Simulation summary

| Compound | Case | Method | Remark | ⁶⁷Zn quadrupolar coupling constant C_Q [MHz] |
|---|---|---|---|---|
| amorphous InGaZnO4 | Zn atom (bonded to 4 O at 1.91 to 2.02 Å), defect-free, quenched sample 2 | r²SCAN with semicore states | such values missed their lab check; a learned potential made the glass | 22.3 |